formula	case	functional	remark	result
amorphous In-Ga-O with In:Ga = 3:1	O atom (bonded to 2 In and 1 Ga; 2.78 Å from the defect) at an O vacancy (charge +2; the missing O was bonded to 4 In; nearest metals In at 2.3 Å, In at 2.3 Å, In at 2.5 Å, In at 3.0 Å and In at 3.2 Å)	LAK on r²SCAN geometries	such values missed their lab check; a learned potential made the glass; includes a lasting rearrangement of the glass	¹⁷O QCC (C_Q) 5.05 MHz
aqueous conversion of [Hf(HPO4)(OH)4(H2O)]²⁻ (octahedral, singlet, ligand bound by 1 phosphoryl O, protonated at phosphoryl O) to [Hf(HPO4)(OH)4]²⁻ (octahedral, singlet, ligand bound by 2 phosphoryl O, protonated at phosphoryl O)	balanced by liquid water; ligand, in any protonation state: phosphate	LC-ωPBE-D3(BJ)/SMD//B3LYP-D4 with no outer waters	not checked against measurements	ΔG° at 25 °C 4.2 kJ mol⁻¹